a-SiO2 (4.1 OH/nm²), band of the bend of OH bonded to Si (one mode per cell) at the reacting site after the step O-H* + O-Si(nPr)Cl2* → (O)2Si(nPr)Cl* + HCl (earlier: Si(nPr)Cl3 binds at O-H and loses Cl as HCl), cell area 1.5 nm² | r²SCAN+rVV10 (remark: not checked against measurements; one small patch, and a learned potential made the glass; the product may have lower forms) | IR intensity per cell with the field normal to the surface: 18 km/mol